Calculated properties

Within DFT-r2SCAN, CoCuAuNi$_2$ (space group P4mm, no. 99) ((001)-plane biaxial strain: +1.6%, cell clamped out of plane) is found to have a D(E) averaged from about 0.2 eV below to about 0.2 eV above E$_F$ of 0.910 states/eV per atom, a near-E$_F$ spin polarization of -65.68 %, a largest single-site spin moment (m$_{max}$) of 2.096 μ_B, an E$_{strained}$ − E$_{unstrained}$ of 7.506 meV/atom and a mean biaxial stress (tension positive) of 5.713 GPa.

Within DFT-r2SCAN, L12 FePd3 (space group Pm-3m) is found to have an atomic volume of 14.4 Å³/atom.

Hf$_2$Ti$_2$Cd$_2$AlGa (space group Pmm2, no. 25) was studied in SevenNet-0 (machine-learned potential), where its incompressibility equals 100 GPa.

Sc$_2$ZrPd (space group P4/mmm, no. 123) (under biaxial strain of +1% in the (001) plane) was studied in DFT-PBEsol (remark: doubtful: the average over energy may be far from the value at the Fermi level itself, and can even change the other way), where its D(E) averaged from about 0.2 eV below to about 0.2 eV above E$_F$ equals 1.097 states/eV per atom.

Ni$_2$CuAuSe$_8$ (space group C2/m, no. 12) was studied in vdW-DF-C09, where its D(E) averaged from about 0.4 eV below to about 0.4 eV above E$_F$ equals 0.488 states/eV per atom.

Within DFT (LDA), CaMgPH (space group P6$_3$mc, no. 186) is found to have an atomic volume of 17.6 Å³/atom.

Within MACE-MPA-0 (machine-learned potential), Ni$_9$AuSn$_2$ (space group P4/mmm, no. 123) is found to have a formation enthalpy of -0.08 eV per atom.

AgPtCuAl$_5$ (space group P4mm, no. 99) (uniaxial strain ε = +0.75% along [001]) was studied in DFT-r2SCAN, where its mean lateral strain ε$_{lat}$ equals -0.227 %.